Computed values

compound & symmetry & theory & remark & heat of formation [eV atom⁻¹] \\
\hline
Ta$_3$Rh$_5$ & Cmmm & WC & doubtful: it includes the strain energy of another functional's geometry & -0.52 \\